PBEsol run on Mo(110) (clean), band of the up-and-down vibration of H bonded to three Mo (mixed with the in-plane vibration of H bonded to three Mo; one mode per cell) at the reacting site before the step SiH3* → SiH2* + H* (earlier: SiH4 dissociates at its bond to H), computational cell 1.1 nm² in area (remark: such values missed their lab check in r2SCAN+rVV10) finished: harmonic wavenumber = 1226 cm^-1
rev-vdW-DF2 run on low-cristobalite SiO2(101) (single-silanol coverage: 4.9 nm⁻²), band of the symmetric Hf-C stretch of CH bonded to two C and Hf (mixed with the skeletal bend at Hf bonded to five C and three O; one mode per cell) at the reacting site before the step O-Hf(C5H5)(OH)2* + H2O → O-Hf(OH)3* + CpH (earlier: HfCp(NMe2)3 binds at O-H and loses NMe2 as HNMe2, then H2O replaces the grafted group's NMe2 with OH, releasing HNMe2 (twice)), computational cell 1.6 nm² in area (remark: such values missed their lab check in r2SCAN+rVV10; less sure, as it couples to atoms that were held) finished: harmonic wavenumber = 293 cm^-1
r²SCAN+rVV10 run on Ir(111) (clean), band of the symmetric Ir-N stretch of N bonded to two C and two Ir (mixed with the skeletal bend at Si bonded to three C and Ir; one mode per cell) at the reacting site before the step SiMe3* → SiMe2* + Me* (earlier: SiMe3(NMe2) dissociates at its bond to NMe2), computational cell 1.0 nm² in area (remark: such values missed their lab check in r2SCAN+rVV10) finished: harmonic wavenumber = 316 cm^-1, harmonic wavenumber ν̃ of the deuterated analogue (D instead of H) = 287 cm^-1
rev-vdW-DF2 run on otherwise H-covered Si(001)-2×1, band of the bend of GeH bonded to Ge and two Si (2 modes per cell) at the reacting site after the step Ge2H6(g) → Ge2H5* + H* (at the two atoms of one dimer (bare Ge and bare Ge)), 2.4 nm² cell (remark: the product may have lower forms) finished: harmonic band position averaged over modes with intensities as weights = 538 cm^-1
r2SCAN run on wurtzite GaN, B_Ga defect, charge +1, C3v symmetry, local vibrational mode: the 2nd highest of 6, mostly of atoms other than the defect's B finished: harmonic wavenumber = 801 cm^-1
r²SCAN+rVV10 run on β-Si3N4(10-10) functionalized with NH2 at 4.5/nm² and NH at 4.5/nm², band of the scissor of NH2 bonded to Si (6 modes per cell) at the reacting site before the step N-H* + HfCl4 → N-HfCl3* + HCl, computational cell 1.3 nm² in area (remark: such values missed their lab check in r2SCAN+rVV10) finished: harmonic band position averaged over modes with intensities as weights = 1582 cm^-1, harmonic wavenumber ν̃ of the deuterated analogue (D instead of H) = 1179 cm^-1
r²SCAN+rVV10 run on (2×2)-O/Ru(0001), 0.25 ML in hcp hollow sites, band of the scissor of CH2 bonded to C and Zn (one mode per cell) at the reacting site after the step ZnEt2 → ZnEt* + Et*, computational cell 1.0 nm² in area (remark: such values missed their lab check in r2SCAN+rVV10; the product may have lower forms) finished: harmonic wavenumber = 1438 cm^-1
rev-vdW-DF2 run on amorphous HfO2 with 6.7 OH per nm², band of the bend of OH bonded to two Hf (the 4th highest in wavenumber of 6 such; 2 modes per cell), 1.2 nm² cell (remark: such values missed their lab check in r2SCAN+rVV10; one small patch, and a learned potential made the glass) finished: harmonic band position averaged over modes with intensities as weights = 729 cm^-1
r²SCAN+rVV10 run on a-InGaZnO4 surface at a coverage of 6.9 OH/nm², band of the bend of OH bonded to Ga and In (the higher in wavenumber of 2 such; one mode per cell) at the reacting site before the step O-H* + O-HfCl3* → (O)2HfCl2* + HCl (earlier: HfCl4 binds at O-H and loses Cl as HCl), computational cell 1.2 nm² in area (remark: such values missed their lab check in r2SCAN+rVV10; one small patch, and a learned potential made the glass) finished: harmonic wavenumber = 853 cm^-1, harmonic wavenumber ν̃ of the deuterated analogue (D instead of H) = 660 cm^-1
PBEsol run on hydroxylated (0001) surface of α-Al2O3 at a bridging OH coverage of 15.3 nm⁻², band of the bend of CH bonded to two C and Hf (mixed with the C-C stretch of CH bonded to two C; C-C stretch of CH3 bonded to C; the 3rd highest in wavenumber of 8 such; one mode per cell) at the reacting site after the step O-H* + Hf(MeCp)2Me(OMe) → O-Hf(MeCp)2(OMe)* + CH4, computational cell 1.4 nm² in area (remark: such values missed their lab check in r2SCAN+rVV10; the product may have lower forms) finished: harmonic wavenumber = 1195 cm^-1